Simulation summary

When NbSe2Br2 (space group P-1) is calculated with HSE06+D3(BJ), the theoretical Eg^dir is 1.865 eV.
We ran HSE06 hybrid DFT on Al3CuRu2 (space group No. 65) (at 5 gigapascals) (remark: without LO-TO splitting) and found that its ω_max(Γ) is 409 cm-1.